First-principles data

| Crystal | Space group | System | Functional | Remark | Result |
|---|---|---|---|---|---|
| HfZrSbAs | P-6m2, hexagonal | neutral hafnium vacancy defect, 32-atom cell | hybrid DFT (HSE06) | - | average DOS within approximately ±0.4 eV of the Fermi level 0.357 states/eV per atom |
| MgGe2O3 | C2/m, monoclinic | - | DFT (LDA) | - | hole effective mass (harmonic mean over directions) 1.477 mₑ |
| PuCl3 | P63/m | (0001) surface, 4.2 Å film | DFT (r2SCAN) | - | maximum local spin moment 5.004 μ_B |
| La3Ag3Ga6Al2In | F222, orthorhombic | - | optPBE-vdW | - | ΔH_f -0.50 eV atom⁻¹ |
| (100) TeSe surface | P2_12_12_1, orthorhombic | 9.5 Å film | hybrid DFT (HSE06) | doubtful: it includes the strain energy of another functional's geometry | surface energy 0.01 J/m2 |
| WIr2Al | P4/mmm, tetragonal | - | DFT (r2SCAN) | - | average DOS within approximately ±0.4 eV of the Fermi level 0.262 states/eV per atom; G_Hill 185.0 GPa; Hill-averaged Young's modulus 460.7 GPa; single-crystal elastic constant C11 610.3 GPa; single-crystal elastic constant C12 126.7 GPa; single-crystal elastic constant C13 195.6 GPa |
| (0001) ilmenite-type NaMnCl3 surface | - | 12.3 Å film | hybrid DFT (HSE06) | doubtful: the result may have an error that comes from the set-up or the analysis | maximum local spin moment 4.612 μ_B |
| ZrF4 | Ccce | sheet, 2 layers | HSE06+D3 | - | calculated minimum vertical band gap 7.917 eV |
| Ta4Mo3 | R-3m, rhombohedral | - | DFT (r2SCAN) | - | cell volume per atom 16.9 Å³/atom |
| LuVO4 | - | (001) film, about 8 Å thick (on the ordered crystal's own axes), with Se for the outermost O | hybrid DFT (HSE06) | - | calculated band gap E_g 0.00 eV |
| ScPt4In3 | C2/m, monoclinic | - | DFT (r2SCAN) | doubtful: the cells may differ in a second way, such as a distortion that only some of them made, so their differences needn't come from the stated change | average DOS within approximately ±0.4 eV of the Fermi level 0.343 states/eV per atom |
| Ba4AgZn3 | Pmm2, orthorhombic | neutral barium vacancy defect (next to 7 Zn), 32-atom cell | HISS | - | average DOS within approximately ±0.4 eV of the Fermi level 0.784 states/eV per atom |
| Mg4La3 | I4/mmm, tetragonal | neutral lanthanum self-interstitial, 35-atom cell, La-rich | hybrid DFT (HSE06) | doubtful: it includes the strain energy of another functional's geometry | formation energy 1.49 eV |
| Ni3Ti-type TiPd3 | - | indium substituting for palladium (site 2 of 2), 1 in 36 | BEEF-vdW | - | substitutional energy 0.79 eV |
| Hf4FePt | P4/mcc, tetragonal | - | PET-OMat-S (machine-learned potential) | - | cell volume per atom 19.1 Å³/atom |
| MnCr2SnO6 | R3, rhombohedral | iron substituting for chromium (site 2 of 2), 1 in 8 | hybrid DFT (HSE06) | doubtful | calculated widest gap in the density of states around E_F 2.260 eV |
| CdZn3S3Te | Cm, monoclinic | - | DFT (r2SCAN) | - | lattice constant a 14.99 angstrom; b 3.987 angstrom; c 6.951 angstrom |
| NbCr | Pm-3m | neutral Cr vacancy, 32-atom cell | r²SCAN+rVV10 | - | average DOS within approximately ±0.4 eV of the Fermi level 1.035 states/eV per atom |
| Fe7Co | I4/mmm, tetragonal | - | MS0 | - | calculated band gap E_g 0.00 eV |
| (110) RuRhAl2 surface | Fm-3m, cubic | 10.5 Å film | DFT (r2SCAN) | - | electron work function 4.75 eV |
| K3AgF4 | P6_3/mmc, hexagonal | - | DFT (r2SCAN) | doubtful: the cell and its end members may not have kept one structure | enthalpy of mixing ΔH_mix from the P63/mmc end members AgF and KF 28.85 meV per atom |
| (010) Cu2CdGeSeTe3 surface | Cm, monoclinic | 12.8 Å film | DFT (r2SCAN) | - | VBM depth below vacuum 5.13 eV |
| MgZn6O7 | R3 | neutral O vacancy (site 2 of 3), 28-atom cell, from the pure elements | DFT-PBEsol | - | formation energy 4.19 eV |
| Pt2Te3 | C2/m, monoclinic | - | DFT-PBEsol | - | average DOS within approximately ±0.4 eV of the Fermi level 0.337 states/eV per atom |